rev-vdW-DF2 gives α-SeO2 (-2.4% uniaxial strain parallel to [100]) an onset of strong absorption (10 per μm) of 3.750 eV, a reflectance at 589 nm of 16.36 %, a refractive index at 589 nm of 2.358, an extinction coefficient at 589 nm of 0.000, a refractive index at 193 nm of 1.511 and an extinction coefficient at 193 nm of 1.412. Experiment gives unstrained SeO2 (P42/mbc) a refractive index of 1.76 (at 589 nm). RPA@r2SCAN predicts that orthorhombic LaNiO3 (#74) has an energy of formation of -2.36 eV per atom.